Calculated properties

Within r2SCAN+U, triclinic mercury(II) molybdate (HgMoO4) (P-1) is found to have a formation enthalpy of -1.45 eV per atom.
Within r²SCAN, trigonal MnNaTe2 (P-3m1) is found to have a formation enthalpy of -0.72 eV per atom.
monoclinic KO10Tl7U2 (Pm) was studied in r²SCAN, where its rigidity modulus equals 19 GPa and its modulus of elasticity equals 49 GPa.
tetragonal GaGe2Li8S16VZn4(112) (I-4) was studied in band alignment in G0W0 (on r2SCAN's bands) (remark: from the mean of two faces 0.3 eV apart), where its G0W0 ionization potential of the most stable surface equals 7.15 eV and its G0W0 electron affinity equals 4.35 eV.
Within r²SCAN, CuMoSBr (P63/m) is found to have a ρ of 4.75 g/cm³, a signed distance to the hull of all other phases (positive above) of 198 meV per atom, a cohesive energy of 3.95 eV per atom and a total DOS at the Fermi energy of 0.44 per eV per atom.
rhombohedral CdS2Sr(10-14) (R-3m) was studied in r2SCAN+rVV10, where its E_vac − E_VBM equals 5.01 eV.
tetragonal BaCrP (P4/nmm) was studied in r2SCAN+rVV10, where its net spin moment equals 0.00 μ_B/atom.
tetragonal Be8Cu7Ni2Sn (P4/nmm) was studied in r²SCAN (remark: the magnetic order is undecided), where its maximum on-site magnetic moment equals 0.24 μ_B, its μ0M equals 0.00 T, its absolute spin polarisation at the Fermi level equals 0.00 % and its lowest energy among non-FM spin configurations, referenced to FM equals -1 meV per magnetic atom.
trigonal Cu2IrRu (P-3m1) was studied in r²SCAN, where its ρ equals 13.46 g/cm³, its signed distance to the hull of all other phases (positive above) equals 126 meV per atom, its cohesive energy equals 5.19 eV per atom and its total DOS at the Fermi energy equals 0.67 per eV per atom.
Within r2SCAN+rVV10, monoclinic As2CsKSi (C2/m) is found to have a rigidity modulus of 7 GPa and a modulus of elasticity of 19 GPa.
Within r²SCAN, triclinic rhenium heptoxide (Re2O7) (P-1) is found to have a ρ of 5.95 g/cm³ and a cohesive energy of 5.49 eV per atom. When Re2O7 (P212121) is measured, the density is 6.103 g/cm³ (298 K). When Re2O7 (rhombic, P212121) is measured, the cohesive energy is 5.2299 eV per atom (0 K).
LT-magnesium nickel hydride was studied in HSE06, where its calculated bandgap energy equals 2.52 eV. Experiment gives Mg2NiH4 (C2/c) a band gap of 1.68 eV (low-temperature monoclinic, powder, resistivity and reflection).
Within r²SCAN, triclinic Ge5Pt7Sb2Ti6 (P1) is found to have an atomic volume of 18.9 Å³/atom.
rhombohedral Cl3GeTl (R3m) was studied in r2SCAN+rVV10, where its formation enthalpy equals -1.05 eV per atom.
Within r²SCAN, orthorhombic MnSi2Sm(131) (Cmcm) is found to have an E_vac − EF of 4.16 eV.
Within r2SCAN+rVV10, orthorhombic Bi8CsW60Zr8 (Cmmm) is found to have a ρ of 15.97 g/cm³, a signed distance to the hull of all other phases (positive above) of 79 meV per atom, a cohesive energy of 7.47 eV per atom and a total DOS at the Fermi energy of 0.42 per eV per atom.
monoclinic zirconium triselenide (ZrSe3) (P2_1/m) was studied in r2SCAN+rVV10, where its net spin moment equals 0.00 μ_B/atom.
orthorhombic indium(I) tetrafluoroborate (InBF4) (Pnma) was studied in r²SCAN, where its high-frequency dielectric constant ε∞ (r2SCAN) equals 2.57.
rhombohedral Gd15O24Pb (R-3) was studied in r²SCAN, where its largest principal effective mass of holes equals 11.79 m₀, its separation ΔE between the top valence band and the next lower band at the hole band edge equals 0.92 eV, its smallest separation ΔE_min to the next band for near-edge hole states equals 0.80 eV and its energy separation between the VBM and the opposite-spin valence band edge equals 0.02 eV.
Within r2SCAN+D4, rhombohedral As7P (R3m) is found to have a B0 of 38 GPa.
tetragonal BaCsO4Ta (P4/nmm) was studied in r2SCAN+rVV10, where its ρ equals 7.20 g/cm³, its signed distance to the hull of all other phases (positive above) equals 7 meV per atom and its cohesive energy equals 6.26 eV per atom.
Within r²SCAN, the (011) surface of Hf2Nb3AlSi2As (Pnma) (remark: on (011), next to Hf) is found to have a r2SCAN E_act for surface dissociation of CH4 (gas-phase initial state) of 0.41 eV, a DFT-r2SCAN reaction barrier for CH4 dissociation from the adsorbed molecular precursor of 0.78 eV and a DFT-r2SCAN transition-state energy for bond cleavage in CH4 of 0.41 eV.
trigonal BaS4Se3 (P3) was studied in r2SCAN+rVV10, where its signed distance to the hull of all other phases (positive above) equals 81 meV per atom.
hexagonal GeSiTa (P6_122) was studied in r²SCAN, where its B0 equals 179 GPa.